{"formula": "Hg₆S₃Se₂Te", "sg": "P3m1", "xc": "DFT (PBE)", "lattice parameter a [angstrom]": 4.380, "c-axis lattice parameter [angstrom]": 21.54}
{"formula": "γ-CuI", "xc": "DFT (PBEsol)", "lattice parameter a [angstrom]": 5.943, "theoretical density [g/cm³]": 6.027, "mean NN distance [angstrom]": 2.573, "mean bond length at the Cu site for 4-fold coordination [angstrom]": 2.573, "expt.": "a = 6.051 Å (marshite, sphalerite type, 299 K, X-ray diffraction), density 5.63 g/cm³ (marshite)"}
{"formula": "AuSn₂Sb₂", "sg": "C2/c", "xc": "DFT (PBEsol)", "lattice parameter a [angstrom]": 12.00, "unit-cell parameter b [angstrom]": 6.421, "c-axis lattice parameter [angstrom]": 6.623, "theoretical density [g/cm³]": 8.969, "mean NN distance [angstrom]": 2.844, "β angle of the conventional unit cell [°]": 100.4}
{"formula": "tetrataenite (NiFe)", "xc": "DFT (PBEsol)", "lattice parameter a [angstrom]": 2.466, "c-axis lattice parameter [angstrom]": 3.534, "theoretical density [g/cm³]": 8.848, "mean NN distance [angstrom]": 2.466, "shortest interatomic distance [angstrom]": 2.466, "expt.": "a = 2.533, c = 3.582 Å (tetrataenite, tetraauricupride type, primitive tetragonal cell, Z=1); NiFe (tetrataenite, P4/mmm): density 8.28 g/cm³"}